Computed values

compound	space group	case	method	remark	result
La2Y3	R-3m	(11-20) surface, 5.4 Å film	HSE12	doubtful: it includes the strain energy of another functional's geometry	surface formation energy 0.98 J/m2
scheelite-type LuVO4	I41/a	(101) surface, 13.5 Å film	PBEsol	-	surface formation energy 1.03 J/m2
In7GaAs5Sb3	Pm, #6	germanium at the arsenic position (site 4 of 5), 1-in-10 replacement	r2SCAN	-	substitution energy E_sub 1.21 eV
niggliite (PtSn)	-	iridium at the platinum position, 1-in-16 replacement	HSE06	-	substitution energy E_sub 0.61 eV